Computed values

crystal; case; method; remark; calculated electronic band gap (counting any defect levels) [eV]
rock salt-type GaN:Li,Si (12.5% Li, 25% Si, relative to all cations); zero stress, one Ga30Si12Li6N48 special quasirandom structure (SQS); r2SCAN+rVV10; the same calculation in HSE06 missed its lab check; 1.94
antipolar orthorhombic (Pbca) Hf0.5Zr0.5O2 with Sc on 12.5% of the cation sites and compensating vacancies on 3.12% of the O sites; clamped to the polar phase's (001) plane at 0% biaxial strain, in its own lowest orientation, one quasi-random Hf14Zr14Sc4O62 cell; HSE06 on r2SCAN+rVV10 geometries; not checked against measurements; 5.28
layered hexagonal AlN with Zr donors on 6.25% of the cation sublattice and compensating metal-site vacancies on 2.08% of it, flat layers imposed; wz (0001) in-plane lattice, ε_∥ = +1%, 1 SQS, Al44Zr3N48; PBEsol; the same calculation in HSE06 missed its lab check; 2.41
layered hexagonal (held flat) AlN with Mg on 8.33% of the cation sites and Zr on 8.33% of the cation sites; clamped to the wurtzite phase's (0001) plane at 0% biaxial strain, one quasi-random Al40Mg4Zr4N48 cell; LDA; the same calculation in HSE06 missed its lab check; 1.55